Computed values

rev-vdW-DF2 gives MoH2Cp2 adsorbed on Mo/Si-terminated tetragonal MoSi2(110) a max. Mo-H bond length (adsorbate) of 1.86 Å.